Q: What does the study of a defect (r2SCAN, against HSE06's band edges) give for interstitial S in ErVO4 in I41/a?
A: The formation energy of the defect with the Fermi level at mid-gap, under growth conditions that favour it is 3.35 eV and the interstitial E<sub>f</sub> at E<sub>F</sub> = E<sub>g</sub>/2 (elemental chemical potential) is 3.35 eV.